Formula & Space group & System & Method & Mean distance from S to 4 Ge neighbours (for the defect's S, 64-site cell, one k-point) [Å] \\
\hline
diamond-cubic Ge & Fd-3m & S on Ge's site, at the measured lattice, charge +2, Td symmetry & DFT-PBEsol & 2.516 \\